Q: What does r2SCAN on HSE06 geometries give for a complex of vanadium replacing Si and an interstitial H atom in 4H-silicon carbide (4H polytype, charge -2, spin 1, on the quasi-cubic site of Si, about Cs symmetry, nucleus: V with 1 H at 1.70 Å and 4 C at 2.05 to 2.10 Å, part of the defect and with the most spin) (remark: not checked against measurements)?
A: The quadrupole coupling constant e²qQ/h for ⁵¹V is 7.54 MHz.

Task: estimate the HSE06 result for vanadium replacing Si in disilicon dinitride oxide (space group Cmc2₁) (charge -2, spin 3/2, about C1 symmetry, nucleus: V with 1 O at 1.92 Å and 3 N at 2.04 to 2.05 Å, part of the defect and with the most spin) (remark: not checked against measurements).
Answer: quadrupole coupling constant e²qQ/h for ⁵¹V 7.95 MHz and asymmetry of the EFG tensor 0.45